Simulation summary

formula & symmetry & case & method & result \\
\hline
LiMgSn$_2$Ta$_3$WO$_{16}$ & P$\bar{4}$2$_1$m, No. 113 & - & DFT-r2SCAN & compression modulus 159 GPa \\
YPd$_4$HgCd & Cmmm, No. 65 & - & DFT (LDA) & magnetic moment 0.00 μ_B/atom \\
Ba$_7$SrPb$_6$Ti$_2$O$_{24}$ & Cm, No. 8 & - & DFT-HSE06 & calculated E$_{gap}$ with SO coupling 1.52 eV; crystal density 7.80 g/cm^3; formation energy ΔE$_{cp}$ relative to the most competing phases 15 meV per atom \\
Ca$_2$SiS$_4$ & Pnma, No. 62 & substitutional Na impurity at the Ca site & r2SCAN+rVV10, against HSE06's band edges & depth of the impurity acceptor level above the top of the valence band 0.97 eV; deepest defect level measured from the nearest band edge 0.97 eV \\